{"compound": "FeAuBi3", "space_group": "P21/m", "method": "r²SCAN", "Fe-site bond length averaged over the 9 nearest neighbours [angstrom]": 2.775}